DFT results

Crystal, Space group, Method, Result
monoclinic NaFe(PO4)F, C2/c, HSE06, sizes of the largest moments within atomic spheres (Fe) 4.08 μB
monoclinic Ba5InTe6, C2/m, r²SCAN+rVV10 shifted to the HSE06 gap, refractive index at 589 nm (at 48° from a) 2.70; refractive index at 589 nm (at 16° from b) 2.71; refractive index at 589 nm (at 27° from c) 2.79
orthorhombic ZrNbAl2, Pnma, r²SCAN, states at the Fermi level 0.45 per eV per atom
ThMn12-type TiBe12, -, r²SCAN, interband ε2 (3 eV) 13; interband ε2 (5 eV) 13
orthorhombic YbRhB4, Pbam, r²SCAN, mean Bader basin volume (Yb) 12.6 Å³; mean Bader basin volume (Rh) 13.9 Å³; mean Bader basin volume (B) 8.3 Å³
La5Si3P, P63/mcm, r²SCAN, wavelength (dip in reflectance) 740 nm; reflectance (dip in reflectance) 40 %
FeNi3Rh2, C2/m, r²SCAN, log moment slope with log volume 0.69; hydrostatic bulk modulus 216 GPa
orthorhombic Ba3Ca2Ag3, Cmcm, r²SCAN, energy of formation -0.20 eV/atom
trigonal PbLa2Br2, P-3m1, HSE06, calculated least direct gap 0.82 eV; calculated band gap with spin-orbit coupling 0.16 eV; calculated least direct gap with spin-orbit coupling 0.68 eV
monoclinic Ca2MgPt2Ga3, Cm, r²SCAN, field gradient Vzz (Mg) 1.76 ×10²¹ V/m²; field gradient's asymmetry (Mg) 0.44; quadrupole coupling size (Mg) 8.46 MHz; highest NQR line (Mg) 2.45 MHz
hexagonal Ho5Si3C, P6_3/mcm, r²SCAN, permittivity at 633 nm (ε1) 6.8; permittivity at 633 nm (ε2) 13
rhombohedral ReCl6, R-3, r²SCAN+rVV10, quadrupole coupling size (Cl) 23.9 MHz; highest NQR line (Cl) 12.0 MHz
monoclinic Ca2LaNi4Al2, C2/m, r²SCAN, plasma frequency 3.55 eV; rms Fermi velocity 3.92 ×10⁵ m/s; resistivity times mean free path 16.5 ×10⁻¹⁶ Ω m²; lowest plasma frequency 2.61 eV; highest plasma frequency 4.52 eV; resistivity times mean free path along best axis 11.6 ×10⁻¹⁶ Ω m²
orthorhombic K2AgBi, Cmcm, r²SCAN+rVV10, gap slope with pressure 175 meV/GPa; calculated gap slope with log volume -3.32 eV; calculated least direct gap slope with log volume -2.93 eV; hydrostatic bulk modulus 19.0 GPa
C10H15N5O2, P-1, r²SCAN + spin-orbit coupling, valence spin splitting 0.00 meV; valence spin splitting coefficient α 0.00 eV Å; conduction spin splitting 0.00 meV; conduction spin splitting coefficient α 0.00 eV Å
monoclinic La3Ni4Ga7, C2/m, r²SCAN, mean Bader basin volume (La) 21.0 Å³; mean Bader basin volume (Ni) 16.5 Å³; mean Bader basin volume (Ga) 17.9 Å³